We ran a mean-field microkinetic model on optB88-vdW//rev-vdW-DF2 (worse than guessing on published processes) on thermal ALD of Ru on Ru(0001) from Ru(Me-amd)2(CO)2, then N2H4 (doses: 10 Pa for 2 s then 100 Pa for 10 s, with 5 s purges, Me-amd: N,N'-dimethylacetamidinate) (remark: this model missed its lab check; the model has no sink for the precursor's carbon, so any that stays limits growth; self-limited growth) and found that its net Ru atom uptake per ALD cycle at 200 °C is 2.1 atoms/nm², its net Ru atom uptake per ALD cycle at 300 °C is 3.9 atoms/nm² and its net Ru atom uptake per ALD cycle at 400 °C is 3.7 atoms/nm².